Simulation summary

Q: What does r2SCAN+rVV10 give for one N2 molecule on free-standing monolayer 1H-MoS2 with two S vacancies, one in each face at the closest possible separation (at the transition state for passing through) (remark: the gas bonds to the opening on its way, and may stay there; the molecule can also react with the sheet)?
A: The harmonic wavenumber of the guest with the sheet held still (highest mode) is 2333 cm-1, the harmonic wavenumber of the guest with the sheet held still (2nd highest mode) is 377 cm-1, the harmonic wavenumber of the guest with the sheet held still (3rd highest mode) is 272 cm-1, the harmonic wavenumber of the guest with the sheet held still (4th highest mode) is 109 cm-1 and the imaginary wavenumber along the path with the sheet held still is 129 cm-1.